Simulation summary

Compound	Space group	Method	Result	measured
CaPd2Ga5	Immm, No. 71	DFT-r2SCAN	44 component of the elastic stiffness tensor in Voigt notation 35.1 GPa; 55 component of the elastic stiffness tensor in Voigt notation 30.0 GPa; 66 component of the elastic stiffness tensor in Voigt notation 33.7 GPa	-
CsNpPo2	P63/mmc	r2SCAN+rVV10	heat of formation -1.2 eV per atom	-
SrCaGaGeN	P21/m, No. 11	r2SCAN with spin–orbit coupling	SOC-induced valence-band spin splitting 0.00 meV; valence-band spin-splitting coefficient α 0.00 eV Å; spin splitting Δ_CB 0.00 meV; CB spin-splitting coefficient α 0.00 eV Å	-
Li2Ni3O6	P-1	r2SCAN+U	hull distance 34 meV per atom; ρ_calc 4.74 g cm⁻³	-
Y2AgGa	Amm2, No. 38	DFT-r2SCAN	electronic density of states at the Fermi level N(E_F) 0.67 per eV per atom	-
Sc2PdGa8	P4/mmm, No. 123	DFT-r2SCAN	Drude plasma energy ħΩ_p 5.47 eV; rms band velocity at the Fermi level 7.55 ×10⁵ m/s; ρλ 13.2 ×10⁻¹⁶ Ω m²; ħω_p,min 3.88 eV; maximum plasma frequency 6.11 eV; ρλ product along the best axis 10.9 ×10⁻¹⁶ Ω m²	-
ZrCu7Al5	Imm2	DFT-r2SCAN	electronic density of states at the Fermi level N(E_F) 0.26 per eV per atom	-
ScFeGe	Pnma	DFT-r2SCAN	Drude plasma energy ħΩ_p 2.62 eV; rms band velocity at the Fermi level 2.60 ×10⁵ m/s; ρλ 19.6 ×10⁻¹⁶ Ω m²; ħω_p,min 2.27 eV; maximum plasma frequency 3.07 eV; ρλ product along the best axis 13.7 ×10⁻¹⁶ Ω m²	-
K3CeSc2S6	C2/m, No. 12	r2SCAN shifted to the HSE06 gap	RI (λ = 589 nm, ⊥ ab plane) 2.03; refractive index n along [010] at λ = 589 nm 2.16; refractive index n along [100] at λ = 589 nm 2.16	-
Ba4Bi3CuO12	I4/mmm, No. 139	r2SCAN+U	Bader volume averaged over Ba sites 23.2 Å^3; Bader volume averaged over Bi sites 12.5 Å^3; Bader volume averaged over Cu sites 9.7 Å^3; Bader volume averaged over O sites 13.9 Å^3	-
SrIrB	Cmce, No. 64	DFT-r2SCAN	bulk resistivity times mean free path along the axis where the product is largest 99.3 ×10⁻¹⁶ Ω m²	-
C10H10CdCl2N2	P21/c, No. 14	r2SCAN+rVV10	2p orbital population per C atom (occupied states) 2.9; DOS-weighted average of E − E_VBM over occupied C 2p states -4.57 eV; 3p orbital population per Cl atom (occupied states) 5.7; DOS-weighted average of E − E_VBM over occupied Cl 3p states -1.09 eV	-
Cu3GaS4	I-42m, No. 121	DFT-r2SCAN	heat of formation -0.5 eV per atom	-
Cs2B12Cl12	R-3	DFT-r2SCAN	5p orbital population per Cs atom (occupied states) 6.0; DOS-weighted average of E − E_VBM over occupied Cs 5p states -6.87 eV; 2p orbital population per B atom (occupied states) 2.3; 3p orbital population per Cl atom (occupied states) 5.3; DOS-weighted average of E − E_VBM over occupied Cl 3p states -2.47 eV	-
MgRhBi	F-43m	DFT-r2SCAN	Im ε_inter at ħω = 3 eV 5.6; Im ε_inter at ħω = 5 eV 5.1	-
AgRhCl4	C2/m, No. 12	r2SCAN+rVV10	zz component of the Ag electric-field-gradient tensor in its principal axis system 8.16 ×10²¹ V/m²; EFG asymmetry parameter η at the Ag site 0.54; zz component of the Rh electric-field-gradient tensor in its principal axis system -8.33 ×10²¹ V/m²; EFG asymmetry parameter η at the Rh site 0.02	-
Sc4Pd2Zn5	P2/m, No. 10	DFT-r2SCAN	mean atoms-in-molecules (AIM) charge on Sc 1.51 e; mean atoms-in-molecules (AIM) charge on Pd -1.38 e; mean atoms-in-molecules (AIM) charge on Zn -0.66 e	-
Ca4TbO(BO3)3	Cm	DFT-r2SCAN	energy separation between the two highest valence bands 0.15 eV	-
Hf2Ni3Au	P4mm	DFT-r2SCAN	bulk modulus K 173 GPa	-
NH4BH4	Pma2, No. 28	r2SCAN+rVV10	hull distance 67 meV per atom; cohesion energy 3.20 eV per atom; ρ_calc 0.82 g cm⁻³	-
ZrCu4Zn5	P4/mmm	DFT-r2SCAN	Drude plasma energy ħΩ_p 6.80 eV; rms band velocity at the Fermi level 8.03 ×10⁵ m/s; ρλ 8.91 ×10⁻¹⁶ Ω m²; ħω_p,min 5.87 eV; maximum plasma frequency 7.22 eV; ρλ product along the best axis 7.87 ×10⁻¹⁶ Ω m²	-
Sc3Zr3TaN8	R-3m, No. 166	DFT-r2SCAN	magnitude of the Zr quadrupole coupling constant 7.90 MHz; highest nuclear quadrupole resonance frequency of zirconium 2.11 MHz; zz component of the Ta electric-field-gradient tensor in its principal axis system -1.19 ×10²¹ V/m²; EFG asymmetry parameter η at the Ta site 0.00; magnitude of the Ta quadrupole coupling constant 91.5 MHz; highest nuclear quadrupole resonance frequency of tantalum 19.6 MHz	-
Y3AgSiSe7	P63, No. 173	DFT-r2SCAN	Bader volume averaged over Ag sites 18.8 Å^3; Bader volume averaged over Y sites 15.7 Å^3; Bader volume averaged over Si sites 7.8 Å^3; Bader volume averaged over Se sites 30.0 Å^3	-
FeCo4Pt	P6/mmm	DFT-r2SCAN	d ln M/d ln V 0.50; bulk modulus under hydrostatic loading 198 GPa	-
K2EuGeSe5	P21/c, No. 14	r2SCAN+rVV10	bulk modulus K 28 GPa	-
Ca5Mg2In	Pbam, No. 55	DFT-r2SCAN	ε′(633 nm) -8.4; optical dielectric constant (imaginary part, 633 nm) 7.7	-
BiMnO4	P2/c, No. 13	r2SCAN+U	abs(m_spin) on Mn (SOC) 2.58 Bohr magnetons	-
K3Tl2AgI6	C2/m, No. 12	r2SCAN+rVV10	3p orbital population per K atom (occupied states) 6.0; DOS-weighted average of E − E_VBM over occupied K 3p states -13.00 eV; 6s orbital population per Tl atom (occupied states) 2.0; DOS-weighted average of E − E_VBM over occupied Tl 6s states -3.72 eV; 6p orbital population per Tl atom (occupied states) 1.0; 4d orbital population per Ag atom (occupied states) 10	-
Sb3O4F	Cc, No. 9	r2SCAN shifted to the HSE06 gap	refractive index n along [010] at λ = 589 nm 2.04; refractive index n at 3° from [100] (λ = 589 nm) 2.08; principal refractive index at 589 nm (axis nearly normal to the ab plane) 2.17	-
NaCa3RhO6	R-3c, No. 167	DFT-r2SCAN	ab-plane hole mass 2.5 m_e; hole effective mass along c 8.9 m_e	-
sulphur (S)	C2221, No. 20	DFT-HSE06	computed lowest direct bandgap 2.80 eV; computed E_gap with SO coupling 2.60 eV	S (Fddd): band gap = 2.6 eV (300 K)
Ca2Bi4Sb	I4/mmm, No. 139	r2SCAN+rVV10	Im ε_inter at ħω = 3 eV 5.3; Im ε_inter at ħω = 5 eV 6.2	-